Calculated properties

Within LDA (VWN), monoclinic Ti-Co compound Ti3Co7 (C2/m) is found to have a density of states within about 0.2 eV of the Fermi energy of 1.150 states/eV per atom.
triclinic C32H26P2O4 (P-1) was studied in r2SCAN+D3(BJ), where its Voigt–Reuss–Hill shear modulus equals 5.74 GPa, its isotropic Young's modulus in the Voigt–Reuss–Hill (VRH) scheme equals 15.00 GPa and its ν_H equals 0.307.
trigonal Se2 Ta1 Te2 Zr1 (P-3m1) (at 1 GPa) was studied in OFR2, where its density of states within about 0.2 eV of the Fermi energy equals 0.477 states/eV per atom.
Within DFT (PBEsol), monoclinic Ge6 Pt1 S2 Se5 (C2/m) (at 0.5 GPa) is found to have a volume of 20.4 Å³ per atom.
Within r2SCAN meta-GGA, monoclinic Zr-Nb-Cu-Sn compound ZrNbCu2Sn4 (Cm) (at 16 GPa) is found to have a maximum first-shell bond length around zirconium of 3.033 Å and a volume strain ε_V of -10.63 %.
tetragonal Pd-Hg-In compound PdHgIn4 (P4/mmm) was studied in HSE12, where its density of states within about 0.2 eV of the Fermi energy equals 0.279 states/eV per atom.
orthorhombic ScZr2As (scandium zirconium arsenide) (Cmcm) was studied in WC, where its density of states within about 0.2 eV of the Fermi energy equals 1.012 states/eV per atom.
rhombohedral KN3 (potassium azide) (R-3m) was studied in RPA@r2SCAN (remark: doubtful: it includes the strain energy of another functional's geometry), where its ΔE_f equals -0.01 eV atom⁻¹. Experimentally, KN3 (I4/mcm) has a formation enthalpy of -1.4 kJ/mol (298 K).